With HSE06 on r2SCAN geometries, we obtain for a Zn atom (bonded to 4 O at 1.94 to 2.01 Å) in In-Ga-Zn oxide (amorphous, 2:1:2 metal atomic ratio) (undefected host, quenched structure no. 3) (remark: such values missed their lab check; a learned potential made the glass; the sign means little, as η is near 1) a QCC C_Q for Zn-67 of -9.3 MHz.
With LAK on r2SCAN geometries, we obtain for a Zn atom (bonded to 4 O; 2.50 Å from the defect) at an O vacancy holding one H (charge -1; as H on metal; the missing O was bonded to 1 In and 3 Zn; nearest metals Zn at 1.5 Å, Zn at 2.0 Å, Zn at 2.1 Å, In at 2.1 Å and In at 3.5 Å) in amorphous In-Zn mixed oxide with a molar In-to-Zn ratio of 1:3 (remark: such values missed their lab check; a learned potential made the glass; it may ionize in a larger cell; metals trap two of the electrons, and in HSE06 such forms are almost never as stable as charge +1; the sign means little, as η is near 1) a QCC C_Q for Zn-67 of 20.2 MHz.
With HSE06 on r2SCAN geometries, we obtain for a Zn atom (bonded to 5 O; 3.69 Å from the defect) at an O vacancy holding one H (charge +1; as H on metal; the missing O was bonded to 1 In and 2 Zn; nearest metals Zn at 1.8 Å, In at 2.0 Å, Zn at 2.8 Å, Zn at 2.9 Å and Zn at 3.0 Å) in amorphous In-Ga-Zn oxide (In:Ga:Zn = 1:1:2) (remark: such values missed their lab check; a learned potential made the glass; the sign means little, as η is near 1) a QCC C_Q for Zn-67 of -32.4 MHz.
Calculations on a Zn atom (bonded to 4 O at 1.94 to 2.02 Å) in amorphous In-Zn mixed oxide with a molar In-to-Zn ratio of 1:1 (undefected host, quenched structure no. 4) with r2SCAN with semicore states (remark: such values missed their lab check; a learned potential made the glass) yield a QCC C_Q for Zn-67 of -15.2 MHz.
Calculations on a Zn atom (bonded to 4 O; 3.66 Å from the defect) at interstitial H (charge -1; as H on metal; nearest metals In at 1.9 Å, In at 2.3 Å, Ga at 3.2 Å, In at 3.2 Å and In at 3.3 Å) in amorphous InGaZnO4 with a low mass density of 5.53 g cm⁻³ with HSE06 on r2SCAN geometries (remark: such values missed their lab check; a learned potential made the glass; usually not the lowest form at this charge) yield a QCC C_Q for Zn-67 of 14.2 MHz.
With HSE06 on r2SCAN geometries, we obtain for a Zn atom (bonded to 4 O; 2.99 Å from the defect) at an O vacancy holding two H (charge +2; as one H on metal and a hydroxyl; the missing O was bonded to 1 In and 3 Zn; nearest metals Zn at 1.7 Å, Zn at 2.2 Å, Zn at 2.2 Å, In at 2.5 Å and Zn at 3.0 Å) in In-Ga-Zn oxide (amorphous, 2:1:3 metal atomic ratio) (remark: such values missed their lab check; a learned potential made the glass; the sign means little, as η is near 1) a QCC C_Q for Zn-67 of -18.7 MHz.
Calculations on a Zn atom (bonded to 4 O at 1.89 to 2.22 Å) in amorphous In-Ga-Zn oxide (In:Ga:Zn = 2:2:1) (defect-free, quenched sample 2) with r²SCAN (remark: such values missed their lab check; a learned potential made the glass) yield a QCC C_Q for Zn-67 of 23.4 MHz and an electric field gradient asymmetry parameter of 0.71.
Calculations on a Zn atom (bonded to 4 O; 2.92 Å from the defect) at interstitial H (charge -1; as H on metal; nearest metals In at 1.8 Å, Ga at 2.7 Å, Ga at 2.7 Å, Zn at 2.8 Å and Zn at 2.9 Å) in In-Ga-Zn oxide (amorphous, 1:3:2 metal atomic ratio) with LAK on r2SCAN geometries (remark: such values missed their lab check; a learned potential made the glass; usually not the lowest form at this charge) yield a QCC C_Q for Zn-67 of 20.6 MHz.
Calculations on a Zn atom (bonded to 4 O; 3.81 Å from the defect) at interstitial H (charge -1; as H on metal; nearest metals Ga at 1.6 Å, In at 2.2 Å, Zn at 2.5 Å, In at 3.4 Å and Ga at 3.5 Å) in In-Ga-Zn oxide (amorphous, 1:1:4 metal atomic ratio) with LAK on r2SCAN geometries (remark: such values missed their lab check; a learned potential made the glass; usually not the lowest form at this charge; includes a lasting rearrangement of the glass) yield a QCC C_Q for Zn-67 of 14.3 MHz.
With r²SCAN, we obtain for a Zn atom (bonded to 4 O; to 5 O without the defect; 2.29 Å from the defect) at an O vacancy (charge +2; the missing O was bonded to 2 In and 2 Zn; nearest metals In at 2.2 Å, Zn at 2.3 Å, Zn at 2.4 Å, In at 2.5 Å and In at 3.4 Å) in In-Ga-Zn oxide (amorphous, 4:2:3 metal atomic ratio) (remark: such values missed their lab check; a learned potential made the glass) a QCC C_Q for Zn-67 of 27.7 MHz and an electric field gradient asymmetry parameter of 0.31.
Calculations on a Zn atom (bonded to 4 O; 3.02 Å from the defect) at interstitial H (charge -1; as a hydroxyl; nearest metals Zn at 2.5 Å, Zn at 2.6 Å, In at 2.7 Å, Ga at 3.0 Å and Zn at 3.0 Å) in amorphous In-Ga-Zn oxide (In:Ga:Zn = 1:3:6) with HSE06 on r2SCAN geometries (remark: such values missed their lab check; a learned potential made the glass; it may ionize in a larger cell; metals trap two of the electrons, and in HSE06 such forms are almost never as stable as charge +1; includes a lasting rearrangement of the glass; the sign means little, as η is near 1) yield a QCC C_Q for Zn-67 of 20.1 MHz.
With LAK on r2SCAN geometries, we obtain for a Zn atom (bonded to 4 O; 3.76 Å from the defect) at an O vacancy holding one H (charge +1; as H on metal; the missing O was bonded to 2 Ga and 1 Zn; nearest metals Ga at 1.8 Å, Zn at 1.9 Å, Zn at 2.5 Å, Ga at 3.2 Å and Zn at 3.6 Å) in amorphous Ga-Zn mixed oxide with a molar Ga-to-Zn ratio of 1:2 (remark: such values missed their lab check; a learned potential made the glass; includes a lasting rearrangement of the glass) a QCC C_Q for Zn-67 of 34.5 MHz.